First-principles data

| Formula | Symmetry | Case | Theory | Remark | E_surf [J/m^2] |
|---|---|---|---|---|---|
| tetragonal Ru₂RhAl₃ | P4/mmm | (110) face, d_slab = 8.4 Å | WC | doubtful: it includes the strain energy of another functional's geometry | 2.56 |
| orthorhombic Ag₂Cu₇ | Immm | (001) face, d_slab = 12.5 Å | PET-OMat-S (machine-learned potential) | - | 0.91 |
| HfPd4Zn5 | P4/mmm | (110) surface, 4.4 Å film | r2SCAN | - | 1.40 |
| monoclinic Ta₄CN | C2/m | (010) face, d_slab = 6.2 Å | HISS | doubtful: it includes the strain energy of another functional's geometry | 3.70 |
| hexagonal ZrCuGa | P6̄m2 | (112̄0) face, d_slab = 4.1 Å | HISS | doubtful: it includes the strain energy of another functional's geometry | 1.91 |
| tetragonal BaPtGa₃ | I4mm | (100) face, d_slab = 13.4 Å | r²SCAN+D3(BJ)+SOC | doubtful: it includes the strain energy of another functional's geometry | 1.08 |
| hexagonal Mn₂Fe₅Co | P6̄m2 | (112̄0) face, d_slab = 4.9 Å | MACE-MPA-0 (machine-learned potential) | - | 2.58 |
| tetragonal MgRu₂Sn₂ | P4/mbm | (100) face, d_slab = 3.7 Å | HSE06 | doubtful: it includes the strain energy of another functional's geometry | 1.85 |
| tetragonal MoMn₂Ga | P4/mmm | (110) face, d_slab = 8.4 Å | PBEsol | doubtful | 2.07 |
| La6AlTe2 | P-62m | (10-10) surface, 7.5 Å film | HSE06 | doubtful: it includes the strain energy of another functional's geometry | 0.66 |
| tetragonal RuRh₂Pt | I4/mmm | (100) face, d_slab = 9.5 Å | PET-OMat-S (machine-learned potential) | - | 2.51 |
| tetragonal NbRu₅Al₄ | P4/mmm | (110) face, d_slab = 8.6 Å | rev-vdW-DF2 | doubtful: it includes the strain energy of another functional's geometry | 2.49 |
| tetragonal Tl₂MnCl₂Br₄ | I4/mmm | (101) face, d_slab = 5.7 Å | PBEsol | - | 0.06 |
| trigonal Y₂ZrZn₃ | P3̄m1 | (101̄0) face, d_slab = 16.8 Å | r²SCAN+SOC | doubtful: it includes the strain energy of another functional's geometry | 1.35 |
| monoclinic PtAgO₂ | P2/m | (001) face, d_slab = 8.4 Å | MACE-MPA-0 (machine-learned potential) | - | 0.27 |
| Hf2NiCu3Al2 | P3m1 | (11-20) surface, 8.3 Å film | MACE-MPA-0 (machine-learned potential) | - | 1.69 |
| Ti6Pb2O | P-3m1 | (10-10) surface, 20.6 Å film | PBEsol | - | 1.42 |
| tetragonal Ti₅CN₄ | I4/mmm | (110) face, d_slab = 4.2 Å | PBEsol | - | 1.69 |
| monoclinic aluminium sulphide | C2/m | (100) face, d_slab = 14.9 Å | LAK | doubtful: it includes the strain energy of another functional's geometry | 0.19 |
| Ba3Ca | P4/mmm | (110) surface, 13.5 Å film | PBEsol | - | 0.39 |
| tetragonal ScTa₄Fe₅ | P4/mmm | (110) face, d_slab = 4.3 Å | PET-OMat-S (machine-learned potential) | - | 2.09 |
| tetragonal HfNb₂CN₂ | I4mm | (110) face, d_slab = 6.7 Å | PBEsol | - | 1.68 |
| Ag2AsSe3 | Imm2 | (010) surface, 18.0 Å film | rVV10 | doubtful: it includes the strain energy of another functional's geometry | 0.40 |
| monoclinic Pd₈AuZn₂ | C2/m | (001) face, d_slab = 11.8 Å | mBEEF | doubtful: it includes the strain energy of another functional's geometry | 1.46 |